First-principles data

Compound	Symmetry	System	Functional	Remark	ΔE_sub [eV]
monoclinic Nb2AlN3	C2/m	S atom occupying a N lattice site (S_N) (next to 3 Al and 3 Nb), 1 in 18	PBEsol	doubtful	2.61
MoSTe	-	Se atom occupying a S lattice site (Se_S) in a sheet, 1 in 12	PBE	doubtful	0.17
VW2NbS8	Pmm2	Cl substituting for S (site 3 of 4), 1 in 16	PBE+D3(BJ)	-	0.82
NaMgAs	P4/nmm	S substituting for As, 1 in 8	PET-OMAD-S (machine-learned potential)	-	-0.89
hexagonal IrCuAl2	P6_3mc	Co atom occupying an Ir lattice site (Co_Ir), 1 in 8	PBE	doubtful: it includes the strain energy of another functional's geometry	1.01
rhombohedral lithium hexafluoroarsenate(V) (LiAsF6)	R-3	Si atom occupying an As lattice site (Si_As), 1 in 4	r2SCAN	doubtful: two programs disagree under PBEsol	-2.10
Li2ZnCl4	I41/amd	Te substituting for Cl, 1 in 16	PBEsol	-	3.44
cubic Si4GeC3	P-43m	N atom occupying a Ge lattice site (N_Ge), 1 in 4	SevenNet-0 (machine-learned potential)	-	-3.73
AlB2-type YB2	P6/mmm	S substituting for B, 1 in 16	PBEsol	doubtful	-1.13
pyrite-type SiP2	Pa-3	Ge substituting for Si, 1 in 8	PBEsol	-	0.74
orthorhombic La2SnS5	Pbam	Bi atom occupying a Sn lattice site (Bi_Sn), 1 in 4	PET-OMAD-S (machine-learned potential)	-	0.71
trigonal tellurium	-	substitutional Bi atom (Bi_Te), 1 in 27	PET-MAD-S 1.6 (machine-learned potential)	-	-0.13
monoclinic Rh3IrO8	C2/m	Al atom occupying a Rh lattice site (Al_Rh) (site 1 of 2), 1 in 6	PBE	-	-4.95
monoclinic In4GaAs5	Cm	Ge atom occupying an As lattice site (Ge_As) (site 1 of 5), 1 in 15	PBEsol	doubtful	1.11
RhCuAl4	I422	Ni substituting for Rh, 1 in 4	PBE	doubtful: it includes the strain energy of another functional's geometry	0.77
rhombohedral zinc germanium dinitride (ZnGeN2)	R3m	S atom occupying a N lattice site (S_N) (next to 3 Ge and 1 Zn), 1 in 14	PBE+D3	doubtful: it includes the strain energy of another functional's geometry	0.94
rhombohedral silver orthothioarsenite (Ag3AsS3)	R3c	Si atom occupying an As lattice site (Si_As), 1 in 4	PBE	doubtful: it includes the strain energy of another functional's geometry	0.17
rhombohedral Ge5Si3	R3m	B atom occupying a Si lattice site (B_Si) (site 1 of 3), 1 in 12	PET-OMat-S (machine-learned potential)	-	0.87
Ga3Al2As5	Cm	Te substituting for As (site 4 of 5), 1 in 15	LDA	doubtful: it includes the strain energy of another functional's geometry	1.01
hexagonal TaMoS2Se2	P-6m2	P atom occupying a S lattice site (P_S), under -3% of biaxial strain in the (0001) plane (on the ordered crystal's own axes), 1 in 8	PET-OMat-S (machine-learned potential)	doubtful: it includes the strain energy of another functional's geometry	1.39
monoclinic KLaTi2O6	Cm	In atom occupying a Ti lattice site (In_Ti) (site 2 of 2), 1 in 6	PBE	-	6.70
orthorhombic dicalcium stannide	-	Sr atom occupying a Ca lattice site (Sr_Ca) (4-fold site), 1 in 16	PBE	-	0.24
hexagonal dilithium peroxide	P6_3/mmc	S atom occupying an O lattice site (S_O), 1 in 16	PBE	-	1.74
HfZrGe2O8	I-4	N substituting for O (site 1 of 2), 1 in 16	SevenNet-0 (machine-learned potential)	-	4.96
rutile germanium(IV) oxide	-	F atom occupying an O lattice site (F_O), 1 in 16	PBE	-	0.56
trigonal InAlAsSb	P3m1	Pb atom occupying an In lattice site (Pb_In), 1 in 9	r2SCAN+rVV10	doubtful: it includes the strain energy of another functional's geometry	1.20
rhombohedral Mg4ZnO5	R-3m	Cl atom occupying an O lattice site (Cl_O) (site 3 of 3), 1 in 20	PBE+D3	doubtful: it includes the strain energy of another functional's geometry	5.54
orthorhombic ditantalum pentoxide (Ta2O5)	Pbam	Zr atom occupying a Ta lattice site (Zr_Ta), 1 in 8	PBEsol	-	0.90
trigonal GeSi3	P3m1	Mg atom occupying a Si lattice site (Mg_Si) (next to 1 Ge and 3 Si), 1 in 27	LDA	-	1.74
tetragonal Al2PAs	P-4m2	Ti atom occupying an Al lattice site (Ti_Al) (next to 4 P), 1 in 16	r2SCAN	-	0.79
rhombohedral InGaN2	R3m	Sn atom occupying an In lattice site (Sn_In), 1 in 7	PET-OMAD-S (machine-learned potential)	-	-0.14
hexagonal Ga2SeS	P-6m2	Cl atom occupying a S lattice site (Cl_S), 1 in 8	r2SCAN+rVV10	-	1.05